DFT results

compound; case; functional; remark; E(neutral) − E(anion) with both at the neutral equilibrium geometry [eV]
gaseous Co(C2Me2)(CO)2(NO); name: (2-butyne)dicarbonyl(nitrosyl)cobalt; B2GP-PLYP-D3(BJ)//ωB97X-D3(BJ); "not checked against measurements; the double hybrid and the other functionals disagree; spin-contaminated"; -0.62